DFT results

Q: What does rev-vdW-DF2//r2SCAN+rVV10 give for the reaction Si-H* + Ta(OEt)5 → Si-Ta(OEt)4* + EtOH (ligand exchange on a hydrogen-ended surface) on H-terminated Si(100)-(2×1) with one H per dimer atom (periodic cell with a 1.18 nm² cross section) (remark: not checked against measurements; crowded by its periodic images)?
A: The activation barrier (from the adsorbed state) is 1.01 eV, the transition-state energy (relative to the separated reactants) is 0.19 eV and the reverse barrier (from the adsorbed products) is 0.36 eV.

Q: What does HSE06-D3(BJ)//r2SCAN+rVV10 give for the reaction TiCl3* → TiCl2* + Cl* (further dissociation; following TiCl4 → TiCl3* + Cl*; the grafted Ti is bonded to two O of the surface) on bare wurtzite ZnO(10-10) (1.34 nm² cell) (remark: not checked against measurements)?
A: The activation barrier is 0.38 eV and the reverse barrier is 1.12 eV.

Task: estimate the ωB97M-V//r2SCAN+rVV10 result for the reaction PH3(g) + CH3* → PH2* + CH4(g) (exchange with a surface group; the molecule's H atom bonds to the surface group's C atom, and the rest of the molecule stays on the surface) at a surface Al atom on otherwise bare AlSb(110) (H* on an Sb next to the site, 1.61 nm² cell) (remark: not checked against measurements; the barrier may be largely the molecule's release from another site).
Answer: activation barrier (from the adsorbed state) 1.51 eV, transition-state energy (relative to the separated reactants) 0.45 eV and reverse barrier (from the adsorbed products) 1.03 eV

Q: What does rev-vdW-DF2//r2SCAN+rVV10 give for the reaction O-H* + O-AlEt2* → (O)2AlEt* + C2H6 (later ligand exchange; following O-H* + AlEt3 → O-AlEt2* + C2H6; the grafted Al is bonded to one O and one OH of the surface) on OH-terminated amorphous InGaZnO₄ (6.9 OH/nm²) (1.16 nm² slab cell) (remark: r2SCAN+rVV10 missed its lab check on barriers; one patch of a glass that a learned potential made; other bonds change too; the products lie above the transition state; the saddle covers only part of the step)?
A: The activation barrier (largest rise from a minimum to a saddle) is 0.85 eV.

Q: What does r2SCAN+rVV10 give for the etch step CH3Cl(g) → CH3 (on 3 Ta) + Cl (on 3 Ta) (CH3Cl breaking its C-Cl bond) on Ta-terminated θ-TaN(0001) surface, free of adsorbates (lateral cell area of 0.89 nm²) (remark: not checked against measurements; its electronic state is in doubt; the surface is metastable, as it has a lower form)?
A: The activation barrier (from the adsorbed state) is 0.03 eV and the transition-state energy (relative to the separated reactants) is -1.10 eV.

Q: What does RPBE//r2SCAN+rVV10 give for the reaction O-Ni(C5H5)* + H2S → O-Ni(SH)* + CpH (co-reactant's ligand exchange; following O-H* + NiCp2 → O-Ni(C5H5)* + CpH; the grafted Ni is bonded to one O of the surface) on α-cristobalite SiO₂(101) surface with a single-silanol density of 4.9 nm⁻² (1.63 nm² slab cell) (remark: r2SCAN+rVV10 missed its lab check on barriers; a spin crossing wasn't calculated)?
A: The activation barrier (from the adsorbed state) is 0.81 eV, the transition-state energy (relative to the separated reactants) is 0.75 eV, the reverse barrier (from the adsorbed products) is 1.17 eV and the overall barrier (largest rise from any state to a later one, desorption included) is 0.83 eV.

Q: What does r2SCAN+rVV10 give for the reaction N-AlEt2* + NH3 + NH3 → N-AlEt(NH2)* + C2H6 + NH3 (co-reactant's ligand exchange; following N-H* + AlEt3 → N-AlEt2* + C2H6; the grafted Al is bonded to one N and two NH2 of the surface) on β-Si3N4(0001) with 6.0 NH2 and 6.0 NH per nm² (1.50 nm² cell) (remark: this method missed its lab check on barriers; other bonds change too)?
A: The activation barrier (from the adsorbed state) is 1.27 eV.

Q: What does ωB97M-V//r2SCAN+rVV10 give for the reaction NH3(g) + CH3* → NH2* + CH4(g) (exchange with a surface group; the molecule's H atom bonds to the surface group's C atom, and the rest of the molecule stays on the surface) at a surface Ga atom on otherwise bare GaN(101̄0) (H* on an N next to the site, 1.32 nm² cell) (remark: not checked against measurements; a higher saddle may lie on the way; the barrier may be largely the molecule's release from another site; the saddle covers only a later part of the step)?
A: The activation barrier (from the adsorbed state) is 1.68 eV and the transition-state energy (relative to the separated reactants) is 0.02 eV.

Q: What does r2SCAN+rVV10 give for the reaction F* + H* → HF(g) (recombinative desorption) at two top atoms that face each other across a trough (Si-F and Ge-H) on hydrogen-passivated silicon (110) surface outside the reaction site (1.25 nm² slab cell) (remark: this method missed its lab check on barriers; the saddle may be that of another motion)?
A: The activation barrier is 2.83 eV, the reverse barrier (from the adsorbed products) is 0.01 eV and the overall barrier (largest rise from any state to a later one, desorption included) is 3.04 eV.

Q: What does RPBE//r2SCAN+rVV10 give for the reaction Ti(NMe2)4 → Ti(NMe2)3* + NMe2* (dissociative adsorption) on bare Pt(111) (1.07 nm² cell) (remark: r2SCAN+rVV10 missed its lab check on barriers; a higher saddle may lie on the way; its electronic state is in doubt; other bonds change too; the saddle covers only a later part of the step)?
A: The activation barrier (from the adsorbed state) is 0.80 eV, the transition-state energy (relative to the separated reactants) is 1.44 eV and the overall barrier (largest rise from any state to a later one) is 1.44 eV.

Q: What does rev-vdW-DF2//r2SCAN+rVV10 give for the etch step PF3(g) → F (on 2 Mo) + PF2 (near the surface, with no covalent bond to it) (PF3 breaking its P-F bond) on single-layer MoS₂ with 1 of every 16 top-layer S atoms removed (periodic slab with a lateral area of 1.40 nm²) (remark: not checked against measurements; its electronic state is in doubt)?
A: The activation barrier (from the adsorbed state) is 1.33 eV, the transition-state energy (relative to the separated reactants) is 1.10 eV, the reverse barrier is 0.02 eV and the overall barrier (largest rise from any state to a later one) is 1.33 eV.

Q: What does r2SCAN+rVV10 give for the etch step (*C)2Si(OH)2 + H2O(g) + H2O(g) → (*C)Si(OH)3 + *CH + H2O(g) (H2O breaking the Si-C back bond, with a second H2O as the proton's relay; once the site has reacted with 1 H2O) on 4H-SiC(0001), with one H on each top Si atom (0.98 nm² cell) (remark: this method missed its lab check on barriers; a higher saddle may lie on the way; on the hexagonally stacked one of this polytype's two terraces)?
A: The activation barrier (from the adsorbed state) is 2.74 eV, the transition-state energy (relative to the separated reactants) is 1.72 eV and the reverse barrier (from the adsorbed products) is 2.81 eV.